Ta2W3 (P4/mmm), substitutional Ti impurity at the W site (site 3 of 4), 1-in-24 replacement
functional: r²SCAN
lattice constant a: 3.212 Å
lattice constant c: 16.09 Å
mean distance from the doped site to its 14 nearest neighbours: 2.964 Å
change in volume per atom: 0.078 %

Hf2ZrSe6, 2D sheet
functional: r²SCAN
lattice constant a: 3.783 Å
lattice constant b: 19.64 Å
height between the outermost atoms: 3.115 Å

LaTaSi3 (P63/mmc)
functional: r²SCAN
lattice constant a: 6.210 Å
lattice constant c: 5.804 Å
density: 6.923 g/cm³
mean distance to the nearest neighbour: 2.600 Å
shortest distance between two atoms: 2.414 Å

WPd4 (R-3m), substitutional Pt impurity at the Pd site (next to 12 Pd), 1-in-28 replacement
functional: r²SCAN
lattice constant a: 2.773 Å
lattice constant c: 33.91 Å
mean distance from the doped site to its 12 nearest neighbours: 2.782 Å
change in volume per atom: 0.040 %

A15 W3Si, substitutional Zn impurity at the Si site, 1-in-8 replacement
functional: r²SCAN
lattice constant a: 4.917 Å
mean distance from the doped site to its 12 nearest neighbours: 2.759 Å
change in volume per atom: 0.193 %

InGa2B2P5 (R3m)
functional: HSE06
lattice constant a: 3.651 Å
lattice constant c: 45.93 Å
density: 4.046 g/cm³
mean distance to the nearest neighbour: 2.149 Å
shortest distance between two atoms: 1.947 Å

K2ZnGe2O6 (C2221)
functional: r²SCAN
lattice constant a: 6.374 Å
lattice constant b: 9.806 Å
lattice constant c: 10.83 Å

AgIn5S4Se4 (P-42m)
functional: r²SCAN
lattice constant a: 5.750 Å
lattice constant c: 11.68 Å